Calculated properties

Q: What does r²SCAN+rVV10 give for the band of the O-H stretch of hydrogen-bonded OH bonded to Si (the highest in wavenumber of 3 such; one mode per cell) at the reacting site after the step O-H* + Si(nPr)(OMe)3 → O-Si(OMe)3* + C3H8 on α-cristobalite SiO₂(101) surface with 4.9 single silanol groups per nm² (cell area 1.6 nm²) (remark: the product may have lower forms)?
A: The average length of the bonds undergoing the stretching vibration is 0.972 Å, the interatomic force constant along the bond axis, from the Cartesian Hessian is 45.3 eV/Å² and the H···O hydrogen-bond length is 2.15 Å.

Q: What does r²SCAN on HSE06 geometries give for Si_Hf-Si_Hf in hafnium oxide (space group #29) (charge +1, spin 1/2, about C1 symmetry, nucleus: O with 1 Si at 1.76 Å and 2 Hf at 2.17 to 2.29 Å, 2.23 Å from the atom with the most spin) (remark: a lower, rearranged state exists; the electron may be partly the host's own)?
A: The e²qQ/h for ¹⁷O is -2.79 MHz and the net spin within the atom's Voronoi cell is 0.240 electrons.